At the PET-OMat-S (machine-learned potential) level, In₅GaP₆ in #156 (remark: without LO-TO splitting) shows a highest phonon wavenumber at q = 0 (without LO–TO splitting) of 341 1/cm.